Simulation summary

DFT (r2SCAN) predicts that Al3 Ta1 (I4/mmm, no. 139) (D0₂₂ structure, equibiaxial tension in (100), normal direction relaxed) (remark: past the first instability in r2SCAN) has a ρv² of the softest acoustic branch as q → 0 (ε_biaxial = 9%) of 18.4 GPa.
DFT (r2SCAN) predicts that Al2 Au1 (Fm-3m, no. 225) (C1 fluorite lattice, fully relaxed shear along [11-2] on the (111) plane) (remark: past the first instability in r2SCAN) has a minimum eigenvalue of the acoustic tensor at 21% shear strain of -2.3 GPa.
DFT (r2SCAN) gives N4 Si3 (P31c, no. 159) (α-Si3N4 prototype, [10-10] tension, other five stress components relaxed) a ρv² of the slowest elastic wave at 17.5% elongation of 51.9 GPa.
DFT (r2SCAN) predicts that HfB2 (P6/mmm) (AlB2-type structure, in tension along [0001], other stresses relaxed) has a ρv² of the slowest elastic wave at 25% elongation of 60.4 GPa.
DFT (PBEsol) predicts that Al1 Ni3 (Pm-3m, no. 221) (L1_2 structure, uniaxial tension along [111], all other stress components relaxed) has a ρv² of the slowest elastic wave at 7.5% elongation of 27.6 GPa and a ρv² of the slowest elastic wave at 10% elongation of 17.8 GPa.
DFT (r2SCAN) gives K1 O3 Ta1 (Pm-3m, no. 221) (cubic perovskite phase, pure shear stress on the (110) plane in the [1-10] direction) (remark: past the first instability in r2SCAN) a minimum eigenvalue of the acoustic tensor at 1.4% shear strain of 104.6 GPa, a minimum eigenvalue of the acoustic tensor at 3.5% shear strain of 99.8 GPa, a minimum eigenvalue of the acoustic tensor at 7% shear strain of 90.8 GPa, a minimum eigenvalue of the acoustic tensor at 14% shear strain of 70.6 GPa and a minimum eigenvalue of the acoustic tensor at 24.5% shear strain of 26.8 GPa.
DFT (r2SCAN) predicts that Be1 Cu1 (Pm-3m, no. 221) (under uniaxial tension along [110], all other stress components relaxed) has a ρv² of the slowest elastic wave at 5% elongation of 15.2 GPa.